Calculated properties

At the HISS level, a (110)-oriented ordered Hf0.5Zr2.5In2 surface (P4/mmm, No. 123) (d_slab = 8.8 Å) shows a workfunction of 4.00 eV.

At the PBEsol level, a freestanding sheet of HfVS2Se2 (remark: doubtful) shows a workfunction of 5.55 eV.

According to PBEsol, a film with its surfaces parallel to the (10-10) planes of SmCd2 (around 9 Å in thickness) has a workfunction of 4.10 eV.

According to HISS, the (100) surface of Ti5Si (Cmmm) (3.9 Å film) has a workfunction of 3.67 eV.

At the SOGGA level, a (010)-oriented Ba2Sr2Ca3 surface (P-1, No. 2) (d_slab = 17.0 Å) shows a workfunction of 2.64 eV.

At the PBEsol level, a (10-10)-oriented RuCu2Al6 surface (P-3m1, No. 164) (d_slab = 10.5 Å) shows a workfunction of 4.44 eV.

According to TM, a film with its surfaces parallel to the (110) planes of NiAu2Zn (t ≈ 8 Å, outermost Au atoms replaced with Pd) has a workfunction of 4.78 eV.

According to r2SCAN, a film with its surfaces parallel to the (110) planes of Y3Zn2Ga (around 8 Å in thickness) has a workfunction of 3.70 eV.

According to HSEsol, the (100) surface of AgCu2Al (Pmmn) (8.6 Å film) has a workfunction of 4.82 eV.

At the r2SCAN level, a film with its surfaces parallel to the (100) planes of LaIrSn3 (thickness ≈ 10 Å, indices referred to the ordered cell) shows a workfunction of 4.15 eV.

At the HSE06 level, a (110)-oriented ZrTi4Mn surface (C2/m, No. 12) (d_slab = 7.8 Å) (remark: doubtful: the cells may differ in a second way, such as a distortion that only some of them made, so their differences needn't come from the stated change) shows a workfunction of 3.97 eV.

At the PBEsol level, a film with its surfaces parallel to the (110) planes of Ba2Zn (around 12 Å in thickness) shows a workfunction of 2.50 eV.

At the HSE12s level, a (100)-oriented Zr6PtPd surface (I4/mmm, No. 139) (d_slab = 7.0 Å) shows a workfunction of 3.81 eV.

According to LDA, the (110) surface of Fe2Pd3Au (P4/mmm) (3.9 Å film) has a workfunction of 5.04 eV.

At the optPBE-vdW level, a (110)-oriented Fe8Zn surface (I4/mmm, No. 139) (d_slab = 11.9 Å) shows a workfunction of 4.85 eV.

According to BEEF-vdW, a (100)-oriented Pt6Ni5Al surface (C2/m, No. 12) (d_slab = 12.9 Å) has a workfunction of 5.42 eV.

According to PBEsol, a (10-10)-oriented Mg4AuZn3 surface (R-3m, No. 166) (d_slab = 5.3 Å) has a workfunction of 3.80 eV.

At the r2SCAN level, a film with its surfaces parallel to the (110) planes of PdNi2Zn3 (t ≈ 8 Å, outermost Ni atoms replaced with Mn) shows a workfunction of 4.57 eV.

At the r2SCAN level, a (010)-oriented YPtAg surface (Cmcm, No. 63) (d_slab = 19.0 Å) shows a workfunction of 2.60 eV.

According to HSE06, a (110)-oriented Cu4As surface (I4/m, No. 87) (d_slab = 4.1 Å) (remark: doubtful) has a workfunction of 4.11 eV.

According to r2SCAN, a (010)-oriented MoPd5 surface (Cmmm, No. 65) (d_slab = 5.8 Å) has a workfunction of 4.38 eV.

According to PBEsol, a (110)-oriented TiAuZn2 surface (F-43m, No. 216) (d_slab = 6.6 Å) has a workfunction of 4.50 eV.

According to PBEsol, a (110)-oriented Mg5NiZn4 surface (P4/mmm, No. 123) (d_slab = 6.7 Å) (remark: doubtful: the cells may differ in a second way, such as a distortion that only some of them made, so their differences needn't come from the stated change) has a workfunction of 4.06 eV.

At the HSE06 level, a (11-20)-oriented VMo2C2 surface (R-3m, No. 166) (d_slab = 8.9 Å) shows a workfunction of 4.07 eV.